First-principles data

With HSE06 ΔSCF on r2SCAN+rVV10 geometries, we obtain for a surface Si atom (bonded to H and 3 Si; 0.3 Å below the adsorbate-free surface's top heavy atom) beside reacted trisilylamine (split into H8NSi3 (on Si) and H (on Si)) on pristine p(2×2)-reconstructed Si(100) with buckled dimers (adsorbed at a surface density of 0.85 × 10¹⁴ per cm²) (remark: its lab check passed, but had no case like this; other products may be lower) a Si 2p3/2 binding energy (referenced to the vacuum level of the adsorbate-free surface, calibrated to one measured line) of 104.41 eV and an EB(Si 2p3/2) − EB(substrate Si 2p3/2) of 0.12 eV.